Simulation summary

Q: What does LDA on PBEsol geometries give for a random distribution of interstitial oxygen in titanium silicide TiSi₂ [Cmcm] (c = 6.1/100 per lattice site)?
A: The density of states at the Fermi level is 0.35 states/(eV atom).